Calculated properties

PF2O* → PF2* + O* on Co(0001) by rev-vdW-DF2 => transition-state O–P bond length for the bond being broken 2.12 Å, magnitude of the imaginary vibrational wavenumber at the saddle point, slab kept rigid 223 cm⁻¹, net QTAIM charge on the adsorbate in the transition state -0.87 e, ZPE(TS) − ZPE(reactant state) -0.05 eV
POF3* → PF3* + O* on Ru(0001) by rev-vdW-DF2 => transition-state O–P bond length for the bond being broken 1.96 Å, magnitude of the imaginary vibrational wavenumber at the saddle point, slab kept rigid 101 cm⁻¹, net QTAIM charge on the adsorbate in the transition state -0.83 e, ZPE(TS) − ZPE(reactant state) -0.01 eV
PF2O* → PF2* + O* on Rh(111) by rev-vdW-DF2 => transition-state O–P bond length for the bond being broken 2.11 Å, magnitude of the imaginary vibrational wavenumber at the saddle point, slab kept rigid 306 cm⁻¹, net QTAIM charge on the adsorbate in the transition state -0.50 e, ZPE(TS) − ZPE(reactant state) -0.05 eV